Calculations on NbWS3Se (space group P3m1) with optB88-vdW (remark: doubtful) yield a near-Fermi-level density of states (DOS, window half-width ≈ 0.4 eV) of 0.393 states/eV per atom.